CaAuSb, (10-10) slab, thickness ≈ 8 Å, Ag substituted for the outermost Au / r2SCAN meta-GGA / valence band maximum below the vacuum level: 4.10 eV
BaSrZnP2 [Cmc21], (100) surface, 6.4 Å film / DFT (PBEsol) / valence band maximum below the vacuum level: 3.63 eV
In3Ga2P2Sb3 [R3m], (11-20) surface, 8.6 Å film / DFT-LDA / valence band maximum below the vacuum level: 4.88 eV
SnS [Cmc21], sheet, 5 layers / r2SCAN+rVV10 / valence band maximum below the vacuum level: 4.77 eV [measured: SnS (Pnma): ionisation energy = 4.71 eV (single crystal, 300 K, XPS)]
Sn<sub>4</sub>TeS<sub>7</sub>, neutral Sn monovacancy (next to 6 S) in a sheet, cell size N<sub>atoms</sub> = 36 / r2SCAN+D3(BJ) (remark: doubtful) / valence band maximum below the vacuum level: 6.45 eV
BaZnO2 [Pna21], (010) surface, 11.0 Å film / r2SCAN meta-GGA / valence band maximum below the vacuum level: 3.80 eV
(010)-oriented Sc<sub>3</sub>Ga<sub>2</sub>N<sub>5</sub> surface [Immm, #71], 8.9 Å thick / rMS-RPBEl / valence band maximum below the vacuum level: 3.85 eV
HgZnS<sub>2</sub>, (100) slab, thickness t ≈ 10 Å (ordered-cell indices), Te substitution at the outermost S sites / r2SCAN meta-GGA / valence band maximum below the vacuum level: 5.56 eV
indium sesquitelluride (In<sub>2</sub>Te<sub>3</sub>) [R-3c, #167], (0001) slab, 6.7 Å thick / DFT-LDA / valence band maximum below the vacuum level: 5.42 eV
CaSn2Te3, (001) film, about 13 Å thick ({110} on the underlying cubic axes), with S for the outermost Te / optB88-vdW / valence band maximum below the vacuum level: 5.16 eV
(010)-oriented Cd<sub>5</sub>S<sub>2</sub>SeTe<sub>2</sub> surface [Cm, #8], 8.7 Å thick / HSE06 hybrid DFT / valence band maximum below the vacuum level: 6.11 eV
(10-10)-oriented Pb<sub>6</sub>Se<sub>5</sub>Te surface [P-3m1, #164], 7.5 Å thick / r2SCAN meta-GGA / valence band maximum below the vacuum level: 5.19 eV
(11-20)-oriented CsScS<sub>2</sub> surface [R3m, #160], 17.2 Å thick / MGGAC / valence band maximum below the vacuum level: 4.08 eV
(010)-oriented Ag<sub>2</sub>HgGeS<sub>3</sub>Te surface [Cm, #8], 4.0 Å thick / r2SCAN+D3(BJ) / valence band maximum below the vacuum level: 5.88 eV
(101)-oriented Ra<sub>2</sub>TeH<sub>2</sub> surface [I4/mmm, #139], 4.2 Å thick / TPSS / valence band maximum below the vacuum level: 3.19 eV
(010)-oriented InGa<sub>4</sub>NAs<sub>4</sub> surface [Cm, #8], 5.9 Å thick / HISS+SOC / valence band maximum below the vacuum level: 5.80 eV
TlSe-type InGaSe2 [I4/mcm], (100) surface, 4.0 Å film / r2SCAN+D3(BJ)-ATM / valence band maximum below the vacuum level: 5.55 eV
(110)-oriented MgY<sub>2</sub>Te<sub>4</sub> surface [C2/m, #12], 12.2 Å thick / HISS / valence band maximum below the vacuum level: 5.95 eV
Cd5S3SeTe [Imm2], (010) surface, 6.4 Å film / r2SCAN meta-GGA / valence band maximum below the vacuum level: 5.45 eV
ScTl<sub>5</sub>S<sub>4</sub> [C2/m, #12], 2D form, 1-layer slab / HSE06 hybrid DFT / valence band maximum below the vacuum level: 4.65 eV
(010)-oriented Na<sub>5</sub>Cl<sub>4</sub>Br surface [C2/m, #12], 4.0 Å thick / PBEsol+D3(BJ) / valence band maximum below the vacuum level: 6.38 eV
FrLuSe2, (11-20) film, about 8 Å thick (on the ordered crystal's own axes), with Tl for the outermost Fr / BEEF-vdW / valence band maximum below the vacuum level: 5.18 eV
(11-20)-oriented ZnGaAsS surface [R3m, #160], 17.6 Å thick / sX-LDA / valence band maximum below the vacuum level: 5.74 eV
gallium(III) arsenate (GaAsO<sub>4</sub>) [C222<sub>1</sub>, #20], (110) slab, 15.0 Å thick / r2SCAN meta-GGA / valence band maximum below the vacuum level: 8.94 eV
(11-20)-oriented InAl<sub>4</sub>As<sub>4</sub>Sb surface [R3m, #160], 4.1 Å thick / HISS / valence band maximum below the vacuum level: 6.16 eV
(11-20)-oriented MgCu<sub>2</sub>Se<sub>2</sub> surface [R-3m, #166], 7.8 Å thick / r2SCAN+D3(BJ)-ATM / valence band maximum below the vacuum level: 5.00 eV
(010)-oriented Ag<sub>2</sub>SiTe<sub>3</sub> surface [P2<sub>1</sub>/c, #14], 3.6 Å thick / DFT (PBEsol) / valence band maximum below the vacuum level: 5.28 eV
(11-20)-oriented KMg<sub>2</sub>Cd<sub>2</sub>As<sub>3</sub> surface [R-3m, #166], 11.0 Å thick / HISS / valence band maximum below the vacuum level: 4.89 eV
InGa3PSb3 [P1], (010) surface, 10.7 Å film / r2SCAN meta-GGA / valence band maximum below the vacuum level: 4.84 eV
(100)-oriented Mg<sub>2</sub>Cd<sub>3</sub>STe<sub>4</sub> surface [Imm2, #44], 6.7 Å thick / PBEsol+D3(BJ) / valence band maximum below the vacuum level: 5.51 eV
Cs2NaFeH6 [P-3m1], (11-20) surface, 12.3 Å film / HSEsol (remark: doubtful: this k-mesh is coarse for a metal) / valence band maximum below the vacuum level: 3.61 eV
In<sub>2</sub>Sb<sub>4</sub>Se<sub>4</sub>Te<sub>5</sub>, 2D form / optB88-vdW (remark: doubtful) / valence band maximum below the vacuum level: 5.24 eV